First-principles data

The reaction Si-O + NH3 → Si-NH2 + H-O of one molecule with one Si-O bond in vitreous Zn2SiO4 (at one 1.61 Å bond picked as typical, with the attacked Si bonded to 4 O, and the leaving O to 1 Si and 2 Zn at angles of 108° and 143° to the bond) was studied in transition-state theory on r²SCAN+rVV10 (remark: not checked against measurements; a learned potential made the glass; other bonds change too; may be several orders of magnitude too high; the search is unsure in glasses with a metal; includes the molecule's move from another atom, where it may react more easily; the attacked bond doesn't fully break; no tunnelling or back reaction), where its log10 rate coefficient (s⁻¹, molecule already at the bond, 25 °C) equals -15.1.

Within RPBE + harmonic transition-state theory on rescaled rev-vdW-DF2 geometries and vibrations, inward diffusion of H at the Ru(10-10) surface (the most weakly bound atom of an adsorbed layer of 10.1 H atoms/nm² (7 per cell), with the others left on the surface, from its most stable site up to 2.15 Å deep to that 2.15 to 4.3 Å deep, no tunneling) (remark: not checked against measurements; the saddle leads to a state with another adatom moved) is found to have a common logarithm of the first-order rate constant (s⁻¹) at 200 °C of 5.6, a common logarithm of the first-order rate constant (s⁻¹) at 300 °C of 6.9 and a common logarithm of the first-order rate constant (s⁻¹) at 400 °C of 7.8.

Within transition-state theory on r²SCAN+rVV10, the reaction Si-Si + CH3OH → Si-OCH3 + H-Si of one molecule with one Si-Si bond in hydrogenated amorphous silicon-carbon alloy (a-SiC:H) with 42 at.% H (model composition Si40C44H60) (at one 2.38 Å bond picked as typical, with the attacked Si bonded to 3 C and 1 Si, and the leaving Si to 3 C and 1 Si at angles of 97°, 109° and 115° to the bond) (remark: not checked against measurements; the glass is a bond-switching model; other bonds change too; may be several orders of magnitude too high; no tunnelling or back reaction) is found to have a log10 rate coefficient (s⁻¹, molecule already at the bond, 25 °C) of -41.3 and a log₁₀ of the pseudo-first-order rate constant per bond in s⁻¹, in equilibrium with gas at 1 bar and 25 °C of -41.3.

Within BEEF-vdW + harmonic transition-state theory on rescaled rev-vdW-DF2 geometries and vibrations, outward diffusion of C at the Al/Ru-terminated RuAl(110) surface (1.3 C atoms/nm², from its most stable site 2.15 to 4.3 Å deep to that up to 2.15 Å deep) (remark: not checked against measurements) is found to have a common logarithm of the first-order rate constant (s⁻¹) at 200 °C of -0.3, a common logarithm of the first-order rate constant (s⁻¹) at 300 °C of 2.1 and a common logarithm of the first-order rate constant (s⁻¹) at 400 °C of 3.7.